Calculated properties

crystal	symmetry	theory	remark	result
C$_{26}$H$_{32}$N$_4$O$_8$Zn	P$\bar{1}$	r²SCAN+rVV10	-	C$_{11}$ 30.6 GPa; C$_{12}$ 10.6 GPa; C$_{13}$ 17.1 GPa; C$_{22}$ 59.4 GPa; C$_{23}$ 14.7 GPa; C$_{33}$ 18.5 GPa
MnCr$_2$IrO$_8$	Cmmm	r²SCAN+U	-	C$_{44}$ 143 GPa; C$_{55}$ 110 GPa; C$_{66}$ 34.2 GPa
Ba3AgZn3	C2/m	r2SCAN meta-GGA	-	C$_{44}$ 6.3 GPa; C$_{55}$ 7.8 GPa; C$_{66}$ 7.6 GPa; C$_{15}$ -1.6 GPa; C$_{25}$ -0.4 GPa; C$_{35}$ -2.6 GPa
indium sesquitelluride	Cm	r²SCAN+rVV10	elastically unstable	C$_{46}$ 3.8 GPa